Computed values

r2SCAN meta-GGA gives tetragonal barium uranium zirconium oxide Ba3U2Zr2O13 [#139] (without spin polarization) a calculated lowest direct bandgap of 1.94 eV.

r²SCAN+rVV10 predicts that triclinic PaCCl3 [#2] has a calculated lowest direct bandgap of 0.55 eV.

HSE06 hybrid DFT gives tetragonal K3VO4 (tripotassium vanadate) [#121] a calculated lowest direct bandgap of 5.26 eV.

HSE06 hybrid DFT predicts that orthorhombic BeSiP2 [#33] has a calculated lowest direct bandgap of 2.08 eV.

r²SCAN+D4 gives SbSCl7 [P-1] a calculated lowest direct bandgap of 2.01 eV.

r²SCAN+rVV10 gives rhombohedral lanthanum niobium rhenium nitride La2NbReN6 [#146] a calculated lowest direct bandgap of 1.39 eV.

HSE06 hybrid DFT predicts that orthorhombic Sc2ClF5 [#38] has a calculated lowest direct bandgap of 6.21 eV.

r2SCAN meta-GGA predicts that trigonal rubidium silver selenide RbAg3Se2 [#164] has a calculated lowest direct bandgap of 2.33 eV.